DFT results

1. Cu2 K1 Se4 Ta1 (space group Ama2): r²SCAN+rVV10 nearest-neighbour Ta–Se distance 2.40 Å, nearest-neighbour Cu–Se distance 2.42 Å, nearest-neighbour K–Se distance 3.40 Å